Calculated properties

Within DD-r²SCAN, an yttrium dopant on a hafnium site in m-HfO2 (net spin 2 μB at charge +1 and 1 μB at charge 0) (remark: the same atoms are lower as another defect; such values missed their lab check) is found to have a vertical emission energy if radiative (electron capture at charge +1) of 4.66 eV.
Within DD-r²SCAN, a nitrogen-site vacancy in β-Si3N4 (on the N site with 3 Si neighbours at a mean 1.74 Å, net spin 1 μB at charge 0 and 0 μB at charge -1, in a metastable form at charge 0) (remark: such values missed their lab check) is found to have a vertical emission energy if radiative (electron capture at charge 0) of 2.19 eV, a vertical photoionization energy (electron release from charge -1) of 4.35 eV, a vertical emission energy if radiative (hole capture at charge -1) of 2.60 eV and a vertical photoionization energy (hole release from charge 0) of 4.76 eV.
A gold dopant on a gallium site in hexagonal GaN (net spin 2 μB at charge 0 and 1 μB at charge -1) was studied in DD-r²SCAN (remark: such values missed their lab check), where its vertical emission energy if radiative (electron capture at charge 0) equals 1.45 eV, its vertical photoionization energy (electron release from charge -1) equals 2.36 eV, its vertical emission energy if radiative (hole capture at charge -1) equals 1.33 eV and its vertical photoionization energy (hole release from charge 0) equals 2.24 eV.
Co on Zr's site in monoclinic ZrO2 (space group P21/c) (net spin 4 μB at charge -1 and 3 μB at charge -2) was studied in HISS (remark: such values missed their lab check), where its vertical emission energy if radiative (electron capture at charge -1) equals 2.68 eV and its vertical photoionization energy (electron release from charge -2) equals 4.89 eV.
Interstitial Ge in diamond cubic Si (space group Fd-3m) (net spin 0 μB at charge 0 and 1 μB at charge -1) was studied in DFT (r2SCAN) (remark: one charge would lose its carrier to a band; such energies were too low in their lab check), where its vertical emission energy if radiative (hole capture at charge -1) equals 0.77 eV.